Calculated properties

Compound & Theory & Remark & Result \\
\hline
amorphous silicon-tellurium-sulfur (12 at.% Si, 29 at.% Te and 59 at.% S) & r2SCAN with HSE06's shift & a learned potential made the glass & refractive index at 1550 nm 2.958 \\
amorphous Hf-Nb-Ta-O (cation ratio Hf:Nb:Ta = 52:37:11) & r²SCAN & a learned potential made the glass & static dielectric constant 19.4 \\
amorphous Ge24Si10Se41Te25 & r2SCAN with HSE06's shift & a learned potential made the glass; this method failed a lab check: Tauc gap, between like materials & calculated Tauc gap 0.934 eV \\
amorphous Si-Mg-Al-Zn-O (cation ratio Si:Mg:Al:Zn = 54:19:15:12) & r2SCAN with HSE06's shift & a learned potential made the glass & calculated Tauc gap 5.30 eV; refractive index at 633 nm 1.591 \\
amorphous gallium-germanium-tellurium (22 at.% Ga, 31 at.% Ge and 47 at.% Te) & r2SCAN+rVV10 & a learned potential made the glass & density 5.356 g/cm³; Young's modulus 34.2 GPa; mean coordination 3.28; mean bond length 2.634 Å; formation energy -0.0862 eV/atom \\
amorphous Ga46Sn44Zn10 oxide & r2SCAN+rVV10 & a learned potential made the glass & density 6.075 g/cm³; Young's modulus 129 GPa; mean coordination of the cations 5.32; mean bond length 2.000 Å; formation energy -1.85 eV/atom \\
amorphous Si0.337C0.663:H (17 at.% H, ρ = 2.221 g/cm³) & r2SCAN+rVV10 & a learned potential made the glass & Young's modulus 172 GPa; mean bond length 1.807 Å; formation energy 0.292 eV/atom; pressure -3.1 GPa \\
amorphous germanium-arsenic-tellurium (29 at.% Ge, 5 at.% As and 66 at.% Te) & r2SCAN with HSE06's shift & a learned potential made the glass & refractive index at 1550 nm 4.301 \\
amorphous Mg/Hf-doped Ta2O5 (12 cation % Mg and 6 cation % Hf) & r2SCAN with HSE06's shift & a learned potential made the glass & calculated Tauc gap 4.74 eV; refractive index at 633 nm 2.034 \\
amorphous Hf63Nb25Ta12 oxide & r2SCAN+rVV10 & a learned potential made the glass & density 7.947 g/cm³; Young's modulus 122 GPa; mean coordination of the cations 6.24; mean bond length 2.065 Å; formation energy -3.39 eV/atom \\
amorphous La-Si-Hf-Al-O (cation ratio La:Si:Hf:Al = 60:17:14:9) & r2SCAN+rVV10 & a learned potential made the glass & density 5.989 g/cm³; Young's modulus 90.2 GPa; mean coordination of the cations 6.15; mean bond length 2.304 Å; formation energy -3.61 eV/atom \\
amorphous Zn-Sn-Ga-O (cation ratio Zn:Sn:Ga = 56:24:20) & r²SCAN & a learned potential made the glass & static dielectric constant 14.4 \\